Task: estimate the r²SCAN result for Sr5Au2Ga [I4/mcm].
Answer: nearest-neighbour Au–Au distance 2.93 Å, nearest-neighbour Sr–Au distance 3.27 Å and nearest-neighbour Sr–Ga distance 3.53 Å

Task: estimate the r2SCAN+rVV10 result for the erbium yttrium sulfide ErY3S6 [R-3, #148].
Answer: electron effective mass m* 1.70 m0

Task: estimate the r²SCAN result for the palladium indium phosphide Pd3In2P [Cmcm, #63].
Answer: plasma energy ħω_p 4.57 eV, √⟨v_F²⟩ 6.10 ×10⁵ m/s, bulk resistivity × electron mean free path 15.4 ×10⁻¹⁶ Ω m², ħω_p,min 4.16 eV, maximum Drude plasma frequency 4.78 eV and resistivity–mean free path product along the best axis 13.4 ×10⁻¹⁶ Ω m²

Q: What does r²SCAN give for the Rh-Pd-Au compound RhPd5Au6 [Immm, #71]?
A: The μ0M is 0.094 T and the DOS spin polarization at EF is -44 %.

Task: estimate the r²SCAN result for the indium rhodium sulfide In2RhS4 [Imma, #74].
Answer: bulk resistivity times mean free path along the axis where the product is largest 48.1 ×10⁻¹⁶ Ω m²

Q: What does r²SCAN give for the barium platinum tin germanide Ba2Pt4SnGe3 [P-4m2, #115]?
A: The Vzz(Ba) is 2.80 ×10²¹ V/m², the barium electric field gradient (EFG) asymmetry parameter is 0.32, the Ba quadrupolar coupling constant CQ (absolute value) is 16.0 MHz, the highest nuclear quadrupole resonance frequency of barium is 8.12 MHz, the Vzz(Sn) is -14.4 ×10²¹ V/m² and the tin electric field gradient (EFG) asymmetry parameter is 0.00.

Task: estimate the r²SCAN result for the Mg-Pt-Sn compound Mg8PtSn2 [Immm, #71].
Answer: interband ε2 at 0.5 eV 30, interband ε2 at 0.75 eV 26, interband ε2 at 1 eV 23, interband ε2 at 1.25 eV 25, interband ε2 at 1.5 eV 38 and interband ε2 at 2 eV 42

Task: estimate the r²SCAN result for the V-Ni-Zn compound VNi12Zn3 [P4/mmm, #123].
Answer: V 3d partial density of states at the Fermi level per eV per V atom 0.43, Ni 3d partial density of states at the Fermi level per eV per Ni atom 0.62 and Zn 3d partial density of states at the Fermi level per eV per Zn atom 0.018

Q: What does r²SCAN give for the gadolinium yttrium fluoride GdYF6 [P-6, #174]?
A: The Vzz(Gd) is -4.84 ×10²¹ V/m², the gadolinium electric field gradient (EFG) asymmetry parameter is 0.00, the Gd quadrupolar coupling constant CQ (absolute value) is 149 MHz, the highest nuclear quadrupole resonance frequency of gadolinium is 74.3 MHz, the Vzz(Y) is -2.16 ×10²¹ V/m² and the yttrium electric field gradient (EFG) asymmetry parameter is 0.00.

Task: estimate the r²SCAN result for the Ba-Sn compound Ba2Sn7 [R-3m, #166].
Answer: L* 88, a* value 0.00, CIE b* 4 and CIE 1976 a,b chroma 4

Q: What does HSE give for BaScSe2F [P4/mmm, #123]?
A: The theoretical lowest direct bandgap is 2.09 eV and the theoretical Eg^SOC is 1.80 eV.

Q: What does r2SCAN+rVV10 give for the calcium lanthanum telluride Ca5LaTe6 [C2/m, #12]?
A: The C11 is 79.0 GPa, the C12 is 22.6 GPa, the C13 is 31.6 GPa, the C22 is 79.2 GPa, the C23 is 31.7 GPa and the C33 is 69.7 GPa.